We ran r²SCAN+rVV10 on Sc2GeTe4 (Imma, No. 74) and found that its formation energy from the elements is -0.98 eV per atom. We ran r²SCAN+rVV10 on YSbSe3 (P21/m, No. 11) and found that its bulk modulus is 32 GPa. We ran the study of a molecule's splitting in DFT (r²SCAN, on a path from the gas that only a learned potential relaxed) on a (10-14) slab of YZrN2 (R-3m, No. 166) (remark: on (10−14)) and found that its H2O dissociation barrier starting from the gas-phase molecule at the r2SCAN level is 0.00 eV. When a copper interstitial defect (Cu_i) in ordered Hf0.5Zr0.5O2 (P21/c, No. 14) is calculated with DFT-r2SCAN (remark: may include the filling of a band), the binding energy of a single interstitial Cu atom is -4.10 eV. When Ag3BiSe3 (P-31m, No. 162) is calculated with r²SCAN+rVV10, the formation energy from the elements is -0.18 eV per atom. When an iron interstitial defect (Fe_i) in Ca5Ga6O14 (Cmc21, No. 36) is calculated with r²SCAN, against HSE06's band edges, the donor level below the CBM is 1.03 eV, the acceptor level above the VBM is 4.16 eV and the distance of the deepest charge transition level from the closer band edge is 1.59 eV. We ran DFT-r2SCAN on a (110) slab of Ta2Ni3 (P4/nmm, No. 129) (spin polarization neglected) and found that its work function is 4.75 eV. When Mg3In5 (I4/mmm, No. 139) is calculated with DFT-r2SCAN, the bulk modulus is 46 GPa. When Li2ZnSiS4 (Pmn21, No. 31) is calculated with DFT-r2SCAN, the formation energy from the elements is -1.17 eV per atom. When SrMg2Ag4 (I4/mmm, No. 139) is calculated with DFT-PBEsol, the formation energy from the elements is -0.24 eV per atom. We ran the study of a defect (r²SCAN+rVV10, against HSE06's band edges) on Sn on Se's site in SiSe2 (P21/c) and found that its mid-gap defect formation energy in the most favourable chemical-potential limit is 1.72 eV. When Ni5S8 (F-43m) is calculated with r²SCAN+rVV10, the formation energy from the elements is -0.42 eV per atom.